Simulation summary

Formula, Case, Functional, Remark, Bond dissociation energy at 0 K [eV]
gas-phase dissociation Si(O)Me2 → SiMe2 + O, -, B2GP-PLYP-D3(BJ)//ωB97X-D3(BJ), not checked against measurements, 6.61
loss of PH3 from SiH2(PH3) to give SiH2 in the gas phase, -, B2GP-PLYP-D3(BJ)//ωB97X-D3(BJ), not checked against measurements, 1.03
gas-phase dissociation AlMe3(NMe3) → AlMe3 + NMe3, -, B2GP-PLYP-D3(BJ)//ωB97X-D3(BJ), not checked against measurements, 1.19
gas-phase dissociation CoCp(CO)(NH3) → CoCp(NH3) + CO, -, PBE0-D3(BJ)//ωB97X-D3(BJ), not checked against measurements; a ground state's spin is unsure, 1.31
the gas-phase dissociation AlMe(OMe)2 → AlMe(OMe) + OCH3, -, ωB97M-V//ωB97X-D3(BJ), not checked against measurements, 4.95
gas-phase dissociation Hacnac → acnac + H, "parent molecule: 4-methylamino-3-penten-2-one, acnac: the neutral radical of the 4-methylamino-3-penten-2-onato ligand", B2GP-PLYP-D3(BJ)//ωB97X-D3(BJ), not checked against measurements, 4.12
gas-phase dissociation InF3(py) → InF3 + pyridine, py: pyridine, B2GP-PLYP-D3(BJ)//ωB97X-D3(BJ), not checked against measurements, 1.68
gas-phase dissociation NiCpH → NiH + Cp, -, B2GP-PLYP-D3(BJ)//ωB97X-D3(BJ), not checked against measurements; spin-contaminated, 3.13
dissociation of PtBr2(CO) into PtBr(CO) and Br in the gas phase, -, r2SCAN-D4//ωB97X-D3(BJ), "not checked against measurements; includes a large, rough spin-orbit shift", 2.47
the gas-phase dissociation Zr(OMe)4(NH3) → Zr(OMe)3(NH3) + OCH3, -, B2GP-PLYP-D3(BJ)//ωB97X-D3(BJ), not checked against measurements, 4.92
dissociation of AsHF2 into AsHF and F in the gas phase, -, r2SCAN-D4//ωB97X-D3(BJ), not checked against measurements, 4.59
gas-phase dissociation SeHPh → SeH + Ph, -, r2SCAN-D4//ωB97X-D3(BJ), not checked against measurements, 3.02
dissociation of SnH2(CO) into SnH(CO) and H in the gas phase, -, B2GP-PLYP-D3(BJ)//ωB97X-D3(BJ), not checked against measurements, 2.46
the gas-phase dissociation TeO2F → TeO2 + F, -, PBE0-D3(BJ)//ωB97X-D3(BJ), not checked against measurements, 2.56
gas-phase dissociation SiF(NMe2)2 → Si(NMe2)2 + F, -, B2GP-PLYP-D3(BJ)//ωB97X-D3(BJ), not checked against measurements, 4.67
the gas-phase dissociation CaI2 → CaI + I, -, CCSD(T)//ωB97X-D3(BJ), not checked against measurements, 3.65